| Compound | Symmetry | Case | Functional | Remark | Result |
|---|---|---|---|---|---|
| rhombohedral ordered Cd0.5Hg0.5Se | R3m | - | optPBE-vdW | - | average volume per atom 30.7 Å³/atom |
| tetragonal Ba2Sr2Zn | I4/mmm | +2.25% uniaxial strain along [100] | OFR2 | - | calculated band-gap energy 0.00 eV |
| orthorhombic CsMg3ZnPAs2 | Pmm2 | - | HSE06 | doubtful: it includes the strain energy of another functional's geometry | formation energy per atom -0.68 eV per atom |
| In2Si4O11 | P-1 | - | r²SCAN+D3(BJ) | - | average volume per atom 14.6 Å³/atom |
| hexagonal close-packed Ru | - | - | PBEsol | - | N(E) within ~0.2 eV of E_F 0.796 states/eV per atom; avg. Fermi velocity v_F 6.559 10⁵ m/s |
| rhombohedral RuNi3Cu3Al | R3m | - | SevenNet-0 (machine-learned potential) | - | formation energy per atom -0.07 eV per atom |
| triclinic Zn3PbHg2S6 | P1 | - | AM05 | doubtful | hole eff. mass (directional harmonic avg.) 1.225 m₀ |
| orthorhombic PdAu2 | Fmmm | - | PBEsol | - | N(E) within ~0.4 eV of E_F 0.455 states/eV per atom |
| orthorhombic Ba2Ni3O5 | Cmmm | - | PBEsol | - | average volume per atom 14.1 Å³/atom |
| L10 VRh | - | +1.12% shear strain between [110] and [001] | HISS | - | N(E) within ~0.2 eV of E_F 0.726 states/eV per atom; avg. Fermi velocity v_F 6.388 10⁵ m/s; energy relative to the unstrained structure 0.382 meV atom⁻¹; stress in shear 0.933 GPa |
| CuAl2-type Ta2Ni | - | - | r2SCAN | - | N(E) within ~0.2 eV of E_F 0.882 states/eV per atom |
| tetragonal VRuCoCd | P4mm | - | HSE06 | - | N(E) within ~0.2 eV of E_F 0.189 states/eV per atom |